First-principles data

* fluorinated (-111) surface of monoclinic HfO2 with 18.3 F atoms per nm², ligand transfer F* + SiBr4 → Br* + SiFBr3, which hands Br to a top Hf atom (originally bonded to 5 F and 3 O), in-plane supercell area: 1.31 nm2: RPBE//r2SCAN+rVV10 (remark: r2SCAN+rVV10 missed its lab check on barriers; a higher saddle may lie on the way; a lower path may exist; the product has a lower form; the starting site has a lower form; the surface is metastable, as it has a lower form) maximum energy climb along the path through desorption, from any state to a later one 2.36 eV